[LDA] zinc-blende InSb (F-43m), (110) surface, 13.7 Å film: average nearest-neighbour interatomic distance = 2.788 Å, film thickness t from the outermost nuclear positions = 12.02 Å, smallest interatomic separation = 2.775 Å
[PBE] copper(II) selenide (CuSe) (P6₃/mmc), (10-10) slab, 10.1 Å film: average nearest-neighbour interatomic distance = 2.552 Å, film thickness t from the outermost nuclear positions = 8.976 Å, smallest interatomic separation = 2.527 Å
[LDA] SnPb₄Se₅ (1 0 0) (I4/mmm), 8.5 Å film: average nearest-neighbour interatomic distance = 2.812 Å, film thickness t from the outermost nuclear positions = 6.332 Å, smallest interatomic separation = 2.761 Å
[PBEsol] TiGeO4 (Cmmm), (010) surface, 6.4 Å film: average nearest-neighbour interatomic distance = 1.843 Å, film thickness t from the outermost nuclear positions = 5.972 Å, smallest interatomic separation = 1.791 Å
[PBEsol] GeSiAs₂O (0 1 0) (Cc), 6.3 Å film: average nearest-neighbour interatomic distance = 1.998 Å, film thickness t from the outermost nuclear positions = 3.181 Å, smallest interatomic separation = 1.663 Å
[PBE] Ag2Ga (P-62m), (10-10) surface, 20.3 Å film: average nearest-neighbour interatomic distance = 2.752 Å, film thickness t from the outermost nuclear positions = 18.43 Å, smallest interatomic separation = 2.687 Å
[rev-vdW-DF2] MoSeTe (P3m1), sheet, 2 layers: average nearest-neighbour interatomic distance = 2.610 Å, thickness d from the bottommost to the topmost atom = 10.26 Å, mean interlayer spacing ⟨d⟩ = 6.771 Å
[PBEsol] FeB-type hafnium monosilicide (1 0 0) (Pnma), 13.7 Å film: average nearest-neighbour interatomic distance = 2.547 Å, film thickness t from the outermost nuclear positions = 12.05 Å, smallest interatomic separation = 2.419 Å
[PBE] Sc4InN5 (I4/mmm), (110) surface, 6.8 Å film: average nearest-neighbour interatomic distance = 2.214 Å, film thickness t from the outermost nuclear positions = 4.698 Å, smallest interatomic separation = 2.181 Å
[r²SCAN] BiSn₃Ni₃ (0 1 0) (Cm), 8.2 Å film: average nearest-neighbour interatomic distance = 2.566 Å, film thickness t from the outermost nuclear positions = 6.543 Å, smallest interatomic separation = 2.525 Å
[PBEsol] potassium metaantimonate (KSbO₃) (R-3), (11-20) slab, 8.1 Å film: average nearest-neighbour interatomic distance = 2.091 Å, film thickness t from the outermost nuclear positions = 8.063 Å, smallest interatomic separation = 1.860 Å
[PBEsol] rock-salt lithium bromide (0 0 1) (Fm-3m), 8.1 Å film: average nearest-neighbour interatomic distance = 2.642 Å, film thickness t from the outermost nuclear positions = 5.515 Å, smallest interatomic separation = 2.575 Å